We ran DFT-HSE06 on Hf on Zr's site next to N on O's site in monoclinic ZrO2 [P21/c] (charge 0, spin 1/2, on the O site with 3 Zr at a mean 2.09 Å, about C1 symmetry, nucleus: Zr with 6 O at 2.07 to 2.28 Å and 1 N at 2.12 Å, 2.12 Å from the atom with the most spin) (remark: this charge is never the stable one; the isotropic part lacks core polarization) and found that its b(⁹¹Zr) (axial hf coupling, A∥ = a + 2b) is -1.87 MHz.